Computed values

Q: What does RPBE give for a single palladium adatom at the B-type step edge, with its triangular microfacet, on aluminum (111) (remark: the same calculation in r2SCAN+rVV10 missed its lab check on metal adatoms; the adatom is metastable, as it's lower once it enters or rearranges the surface)?
A: The adsorption energy at the base of the step, with respect to an isolated atom (negative means binding) is -4.435 eV.

Q: What does PBEsol ΔSCF on r²SCAN+rVV10 geometries give for a C atom (bonded to N and 3 C; one of 2 alike) of intact adsorbed Mo(NtBu)2(NMe2)2 on SiO2 (amorphous, 4.1 surface F per nm²) (adsorbed at an areal density of 0.69/nm²) (remark: its lab check passed, but had no case like this; one small patch, and a learned potential made the glass; the surface is metastable, as it has a lower form)?
A: The C 1s binding energy (referenced to the vacuum level of the adsorbate-free surface, calibrated to one measured line) is 291.83 eV.

Task: estimate the optB88-vdW//rev-vdW-DF2 result for the reaction Si3H8* → SiH3SiH2* + SiH3* on Ni/Si-terminated NiSi(111) precovered with 1.3 iPr-amd per nm² (1.54 nm² cell, iPr-amd: N,N'-diisopropylacetamidinate) (remark: the same calculation in rev-vdW-DF2 missed its lab check on clean surfaces' barriers; the layer rearranges into a higher form than its reference, and a lower one may exist; the clean surface's cell may differ in width).
Answer: change in apparent activation energy relative to the clean surface, both measured from the gas phase -0.06 eV

Q: What does optB88-vdW on rev-vdW-DF2 geometries give for an ordered monolayer of the alkyne C12H5F17 (R-C≡CH → RCC* + ½ H2, R = 1H,1H,2H,2H-perfluorodecyl) on bare RuAl(110) (3.19 molecules per nm², 2 per cell) (remark: not checked against measurements; r2SCAN+rVV10's magnetism here may be an artefact; noisy by about 0.05 eV)?
A: The bare-substrate work function is 4.92 eV.

Task: estimate the LAK on r²SCAN geometries result for an O atom (bonded to 3 Ga; 3.63 Å from the defect) at an O vacancy (charge +2; the missing O was bonded to 3 Ga; nearest metals Ga at 2.1 Å, Ga at 2.1 Å, Ga at 2.2 Å, Ga at 3.1 Å and Ga at 3.1 Å) in a-Ga2O3 (remark: such values missed their lab check; a learned potential made the glass).
Answer: ¹⁷O NMR quadrupolar coupling parameter C_Q 4.73 MHz

Task: estimate the PBEsol result for the band of the antisymmetric Hf-Cl stretch of Cl bonded to Hf and In (one mode per cell) at the reacting site after the step HfCl4 → HfCl3* + Cl* on clean InP(110) (computational cell 1.5 nm² in area) (remark: not checked against measurements; the product may have lower forms).
Answer: IR intensity per cell with the field normal to the surface 4.7 km/mol

Q: What does harmonic transition-state theory on rev-vdW-DF2 give for cleavage of IrCl(CO)3* into Ir(CO)3* and Cl* on IrAl(110) with Al/Ir termination and 5.9 preadsorbed Cl per nm² (slab area 1.02 × 10⁻¹⁴ cm² per cell) (remark: this method missed its lab check on clean surfaces' barriers; the layer rearranges into a higher form than its reference, and a lower one may exist; an adsorbed state may be short-lived; the barrier may be far too high, as the top wasn't joined to the reactant; no saddle, as the path falls straight to the products; may be too fast, as any rise to the separated fragments isn't counted)?
A: The log10(kf/s⁻¹) at 200 °C is 7.0, the log10(kf/s⁻¹) at 300 °C is 8.1 and the log10(kf/s⁻¹) at 400 °C is 8.9.

Task: estimate the rev-vdW-DF2 result for the reaction H2O* → OH* + H* on Mo(321) precovered with 7.2 Cl per nm² (1.11 nm² cell) (remark: this method missed its lab check on clean surfaces' barriers; any barrier to entering the layer is left out).
Answer: ETS − E(gas-phase reactant) -0.40 eV

Task: estimate the DLPNO-CCSD(T)/CBS//B3LYP-D4 plus ωB97M-V/SMD solvation result for the aqueous reaction Si(NH2)3(NHSiF3) + H3PO4 → Si(NH2)4 + SiF3(OP(O)(OH)2) (undissociated molecules at 1 mol/L in pure water, no explicit solvent) (remark: checked against only a few measurements).
Answer: reaction Gibbs energy ΔrG at 25 °C 1.1 kJ mol⁻¹

Task: estimate the TASK on r²SCAN geometries result for Si-doped AlAs (F-43m, 6.25% of As sites substituted, 1.4×10²¹ cm⁻³) (neutral dopants arranged periodically, fixed undoped r2SCAN cell, without spin-orbit interaction) (remark: not checked against measurements).
Answer: M_rms·V_cell for dopant scattering of holes (q = 0.78 Å⁻¹, states 0.18 eV from Ev) 130 eV Å³

Task: estimate the rev-vdW-DF2 result for Ir(CH2CCH2) adsorbed on Si-terminated IrSi(011) (b < a < c) precovered with 16.5 Si nm⁻² (slab area 1.57 × 10⁻¹⁴ cm² per cell) (remark: the surface itself rearranges).
Answer: adsorbate net charge from Bader charge analysis -1.82 e, adsorption-induced work function change -0.35 eV and top harmonic vibrational frequency of the adsorbed species 3122 1/cm

Q: What does r²SCAN+rVV10 give for a single Pt atom adsorbed on Os(0001)?
A: The shortest distance to an Os atom at the most stable adsorption site is 2.53 angstrom, the height above the topmost atom of the clean surface at the most stable adsorption site is 1.92 angstrom, the Bader charge q in the most favorable site is -0.36 e, the absolute value of the Hirshfeld-projected spin moment on the adatom, most stable site is 0.00 μB and the ΔE_hcp-fcc is -0.246 eV.

Task: estimate the r²SCAN on HSE06 geometries result for a vanadium substitutional on Si in 4H-silicon carbide (4H polytype, charge 0, spin 1/2, on the quasi-cubic site of Si, about Cs symmetry, nucleus: C with 3 Si at 1.86 to 1.89 Å and 1 V at 1.95 Å, 1.95 Å from the atom with the most spin, mean of 3 alike) (remark: in a test radical the isotropic part was over 25% off the all-electron value).
Answer: ¹³C isotropic hyperfine parameter a_iso -15.7 MHz and ¹³C anisotropic hyperfine parameter b (A∥ = a + 2b) 0.85 MHz

Q: What does HSE06 on HSE06+D3(BJ) geometries give for an O atom (bonded to 2 Hf at 1.89 to 2.07 Å with an angle of 144°; 0.0 Å from the defect's centre; 2.0 Å into the amorphous HfO2 from the interface) at an O dangling bond (backed by one Hf) (charge -1; 2.0 Å into the amorphous HfO2 from the interface) in a stack of monolayer WS2 capped with amorphous HfO2 (remark: one small model of the interface)?
A: The ground-state intrinsic atomic orbital (IAO) charge on the oxygen atom is -0.73 e.

Q: What does PBEsol give for a Se-vacancy complex in cubic diamond (carbon) (at the global minimum of its migration energy profile) (remark: depends on the cell's size; a rival form or path lies close; the same calculation in r2SCAN missed its lab check)?
A: The defect relaxation volume for q = 0 is 5.1 Å^3.

Q: What does LAK with a full core hole on r²SCAN geometries give for an O atom (of a hydroxyl; neighbours In at 2.17 Å (which has 6 O), In at 2.20 Å (6 O), In at 2.44 Å (6 O); H at 1.020 Å; 1.02 Å from the defect) at interstitial H (charge +1; as a hydroxyl; nearest metals In at 2.5 Å, In at 2.6 Å, In at 2.8 Å, Ga at 2.8 Å and In at 3.1 Å) in amorphous indium-gallium oxide (2:1 In:Ga) (1 eV smearing, energy calibration from the experimental ZnO peak position) (remark: such values missed their lab check; a learned potential made the glass)?
A: The onset energy of the oxygen K-edge NEXAFS spectrum at the 0.25 Mb level is 533.16 eV, the centre of gravity of the oxygen K-edge X-ray absorption spectrum over 528–548 eV is 539.23 eV, the energy of the 1st of 2 peaks in the oxygen K-edge X-ray absorption spectrum is 534.8 eV and the O K-edge XAS peak position (peak 2 of 2) is 539.8 eV.